Computed values

| Formula | Case | Method | Remark | Result |
|---|---|---|---|---|
| amorphous ternary oxide containing indium and zinc in a mole ratio of 2 to 1 | O atom (bonded to 1 In and 2 Zn; to 2 In and 2 Zn without the defect; 3.39 Å from the defect) at an O vacancy holding two H (charge +2; as one H on metal and a hydroxyl; the missing O was bonded to 1 In and 2 Zn; nearest metals Zn at 1.7 Å, In at 2.1 Å, Zn at 2.5 Å, In at 3.4 Å and In at 3.5 Å) | HSE06 on r2SCAN geometries | such values missed their lab check; a learned potential made the glass | ¹⁷O C_Q 4.97 MHz |
| beta-Si3N4 | H_i-Vac_N pair, on the N site with 3 Si neighbours at a mean 1.73 Å, net spin 0 μB at charge +2 and 1 μB at charge +1 | DFT (r2SCAN) | one charge is never the lowest (negative U); this method missed its lab check | (+/2+) thermodynamic transition level above the valence band edge 1.61 eV; (+/2+) thermodynamic transition level below the conduction band edge 3.37 eV |